formula	symmetry	case	observed	method	remark	result
Ba1 Ca1 Se2	No. 166	-	-	N12-SX	-	calculated band gap 2.8 eV
As2 Mo5 P3	No. 187	-	-	r2SCAN	-	E_f -0.5 eV/atom
Cd5 S1 Se4	No. 160	-	-	Stillinger-Weber (force field)	-	softest optical mode frequency at q = 0 (negative if unstable) 42.43 1/cm
Se1 Zr2	No. 194	+1.5% (112̄0) biaxial strain	-	GFN1-xTB (tight binding)	doubtful: it relaxed to a cell whose proportions differ from the given one's by over 8%	softest optical mode frequency at q = 0 (negative if unstable) 26.97 1/cm
N1 O1 P1	No. 24	-	-	r2SCAN	without LO-TO splitting	highest optical phonon frequency at Γ 1283 1/cm
S1 Zn1	No. 186	-	S1 Zn1 (sphalerite, F-43m): band gap 3.6 eV	HSE06	-	calculated band gap 3.4 eV
Br1 C1 N1	No. 59	4 GPa	-	HSE06+D3	-	distance from N to its farthest first-shell neighbor 1.155 Å; relative volume change -25.00 %
Bi1 Ge2 Mg2 P3	No. 5	-	-	r²SCAN+SOC	-	E_f -0.2 eV/atom